Computed values

Within PBEsol, GePb2Si2C4Sn [P1, triclinic] (remark: without LO-TO splitting) is found to have a top zone-centre optical mode of 732 1/cm.
Pd2CuAu [P4/mmm] was studied in HSE06 (remark: doubtful: it relaxed to a cell whose proportions differ from the given one's by over 8%), where its lowest ω_opt(Γ) (< 0 if imaginary) equals 109.9 1/cm.
CaLaRh2 [P4/mmm, tetragonal] was studied in r²SCAN, where its formation energy from the elements equals -0.51 eV per atom.
Within PBEsol, MgZn3S3Te [Pmn2_1, orthorhombic] is found to have a bulk elastic modulus of 64 GPa.
Within r2SCAN+rVV10, SnPbSeTe [P4/nmm] is found to have a volume of 30.3 Å³/atom.
Within LDA, BaPt2Ga2 [I4/mmm, tetragonal] is found to have a density of states within about 0.2 eV of the Fermi energy of 0.530 states/eV per atom.
Within HSE06, TiPtCu [P4/nmm, tetragonal] is found to have a density of states within about 0.2 eV of the Fermi energy of 0.269 states/eV per atom.
Within PBEsol, WMo3 [Immm, orthorhombic] is found to have a lowest ω_opt(Γ) (< 0 if imaginary) of 138.2 1/cm, an electron-phonon coupling parameter of 0.381 and a mean free path of electrons at 300 K of 13.72 nm.